Computed values

AlGaN2(100) [wurtzite (11-20)] on an Ag2O3(010) substrate by r2SCAN+rVV10 => work of separation 3.03 J/m², shortest distance across 1.46 Å, interface dipole -1.47 eV
ThIr5(0001) on a rhombohedral InSe(0001) substrate by r2SCAN+rVV10 => shortest distance across 2.41 Å, interface dipole -0.279 eV
PdTe(0001) on a hexagonal Co(0001) substrate by r2SCAN+rVV10 => work of separation 2.59 J/m², shortest distance across 2.54 Å, contact potential -0.470 eV
YNiSb(110)/RbAgO(101) by r2SCAN+rVV10 with HSE06 band edges => valence offset (film less substrate) 2.59 eV, conduction offset (film less substrate) 0.107 eV
CdSnAs2(110) on a cubic CdS(110) substrate by r2SCAN+rVV10 => work of separation 1.16 J/m², shortest distance across 2.53 Å, interface dipole -0.263 eV
Tl2O(0001)/Li3TaO4(001) by r2SCAN+rVV10 with HSE06 band edges => valence offset (film less substrate) 2.33 eV, conduction offset (film less substrate) -2.87 eV
hexagonal GaN(10-10) on a K2PtS2(011) substrate by r2SCAN+rVV10 => work of separation 0.671 J/m², shortest distance across 2.54 Å, interface dipole 2.38 eV
Fm-3m PtIn2(111) on R32 Ni3S2(01-12), fit 2 by r2SCAN+rVV10 => shortest distance across 2.52 Å, contact potential -0.467 eV